Computed values

| crystal | symmetry | method | result |
|---|---|---|---|
| KSb4F13 | No. 82 | r2SCAN | m_e* (∥ ab) 2.4 mₑ; electron effective mass m_e* along the c direction 1.5 mₑ |
| Fe2TaHf | No. 225 | r2SCAN | interband part of Im ε(ω) at a photon energy of 0.5 eV 57; interband part of Im ε(ω) at a photon energy of 0.75 eV 29; interband part of Im ε(ω) at a photon energy of 1 eV 27; interband part of Im ε(ω) at a photon energy of 1.25 eV 25; interband part of Im ε(ω) at a photon energy of 1.5 eV 24; interband part of Im ε(ω) at a photon energy of 2 eV 25 |
| CoMnTaTi | No. 216 | r2SCAN | net magnetic moment μ 0.3 μB/atom |
| Hf2SnP | R3m | r2SCAN | 5d orbital population per Hf atom (occupied states) 3.2; Hf 5d-band center vs. E_F (occupied states) -3.04 eV; 5s orbital population per Sn atom (occupied states) 1.4; Sn 5s-band center vs. E_F (occupied states) -7.80 eV; 5p orbital population per Sn atom (occupied states) 2.8; Sn 5p-band center vs. E_F (occupied states) -2.97 eV |
| Rh6Ce2P | No. 225 | r2SCAN | 3p orbital population per P atom (occupied states) 3.2; P 3p-band center vs. E_F (occupied states) -5.80 eV |
| Pu4KBr8 | No. 166 | r2SCAN+rVV10 | m_e* (∥ ab) 11 mₑ |
| AlGaMo | No. 2 | r2SCAN | ΔH_f -0.2 eV/atom |
| NiW3P4 | No. 6 | r2SCAN | second-order elastic constant C11 295 GPa; second-order elastic constant C12 154 GPa; second-order elastic constant C13 182 GPa; second-order elastic constant C22 273 GPa; second-order elastic constant C23 128 GPa; second-order elastic constant C33 372 GPa |
| IrCoV2Si2 | No. 6 | r2SCAN | ΔH_f -0.6 eV/atom |
| Y2Zn12Ga5 | R-3m | r2SCAN | bare plasma frequency ω_pl 4.24 eV; rms electron group velocity at E_F 6.78 ×10⁵ m/s; ρ_0λ product 19.8 ×10⁻¹⁶ Ω m²; ω_p,min 3.51 eV; largest principal value of ω_p 4.56 eV; resistivity–mean free path product along the best axis 17.1 ×10⁻¹⁶ Ω m² |
| AuNi2Zr | No. 119 | r2SCAN | bare plasma frequency ω_pl 4.20 eV; rms electron group velocity at E_F 5.77 ×10⁵ m/s; ρ_0λ product 16.7 ×10⁻¹⁶ Ω m²; ω_p,min 3.36 eV; largest principal value of ω_p 4.56 eV; resistivity–mean free path product along the best axis 14.0 ×10⁻¹⁶ Ω m² |
| Sr2GeSb2 | P21/c | r2SCAN+rVV10 shifted to the HSE06 gap | calculated onset energy in excess of the band gap E_g 0.48 eV; optical absorption edge at 10 μm⁻¹ (direct transitions only) 1.44 eV; coefficient of direct absorption for 589 nm light 29 per μm; theoretical maximum power conversion efficiency of a 0.5 μm thick solar cell from direct absorption 15.2 % |
| Sr3Th3NpN8 | R-3m | HSE06 | calculated minimum direct band gap 2.42 eV |
| GaNiNb | No. 194 | r2SCAN | CIELAB lightness 78; a* 3; CIELAB yellow-blue coordinate b* 1; C* value in CIELAB color space 3 |
| CuMn3Fe8O16 | R3m | r2SCAN+U | on-site magnetic moment m_Cu -0.52 Bohr magnetons |
| RuNi4Fe | No. 2 | HSE06 | calculated band gap 0.0 eV |